| Crystal | Functional | Remark | Result |
|---|---|---|---|
| Ru(C2H5)Cl(CO)3(ads) → RuCl(CO)3(ads) + C2H5(ads) on Ru(0001) | harmonic transition-state theory on RPBE//rev-vdW-DF2 | a ligand is bound by another atom than usual; only an estimate, as no saddle converged | log10 of the forward rate constant in s⁻¹ (200 °C) -1.4; log10 of the forward rate constant in s⁻¹ (300 °C) 1.2; log10 of the forward rate constant in s⁻¹ (400 °C) 3.0 |
| the reaction cyclo[CCHCHCHCHCH]* → cyclo[CCCHCHCHCH]* + H* on Mo(110) | harmonic transition-state theory on optB88-vdW//rev-vdW-DF2 | the same calculation in rev-vdW-DF2 missed its lab check on barriers | log10 of the forward rate constant in s⁻¹ (200 °C) 5.0; log10 of the forward rate constant in s⁻¹ (300 °C) 6.5; log10 of the forward rate constant in s⁻¹ (400 °C) 7.5; log10 of the backward rate constant in s⁻¹ (300 °C, per site at unit coverages) 0.8 |